Computed values

formula	space group	system	method	remark	isotropic ¹⁴N hyperfine coupling a [MHz]	axial ¹⁴N hyperfine coupling b (A∥ = a + 2b) [MHz]	quadrupole coupling eQVzz/h of ¹⁴N [MHz]	net spin on the atom (in its Voronoi cell) [electrons]
BN	F-43m	C on N's site next to Mg on B's site, charge +1, spin 1/2, about C1 symmetry, nucleus: N with 3 B at 1.52 to 1.53 Å and 1 Mg at 1.93 Å, with the most spin	PBEsol on HSE06 geometries	probably depends on the cell's size	5.94	12.7	-0.79	0.228
wurtzite GaN	P6$_{3}$mc	$\mathrm{As_{N}}$-$\mathrm{Cd_{Ga}}$, charge 0, spin 1/2, about Cs symmetry, nucleus: N with 3 Ga at 1.90 to 1.92 Å and 1 Cd at 2.12 Å, 3.47 Å from the atom with the most spin, mean of 3 alike	PBEsol on HSE06 geometries	-	3.70	3.64	-0.62	0.070
w-AlN	-	$\mathrm{Ga_{Al}}$-$\mathrm{V_{Al}}$, charge -2, spin 1/2, about Cs symmetry, nucleus: N with 4 Al at 1.89 to 1.90 Å, 2.89 Å from the atom with the most spin, mean of 2 alike	DD-PBE0 on HSE06 geometries	-	3.83	2.07	-0.07	0.035